Task: estimate the r2SCAN+rVV10 result for one Ar atom in amorphous ZrSiO4 (at one cell's bottleneck, in a ring of 5 Zr, 4 Si and 9 O atoms, centred 1.83 Å from the nearest atom of the undisturbed glass, closest contact Ar to O 2.57 Å, at the transition state) (remark: a learned potential made the glass; bonds of the glass change).
Answer: harmonic vibrational frequency of the guest's highest mode with the glass atoms frozen 270 cm^-1 and harmonic wavenumber ν̃ of the 2nd highest guest mode in a rigid glass matrix 130 cm^-1

Task: estimate the r2SCAN+rVV10 result for one H2O molecule in GeO2 with an amorphous structure (at one cell's bottleneck, in a ring of 11 Ge and 11 O atoms, centred 2.18 Å from the nearest atom of the undisturbed glass, closest contact H to O 1.89 Å, at the transition state) (remark: a learned potential made the glass).
Answer: 7th highest harmonic normal-mode frequency of the gas species with the glass network fixed 270 cm^-1 and 8th highest harmonic normal-mode frequency of the gas species with the glass network fixed 170 cm^-1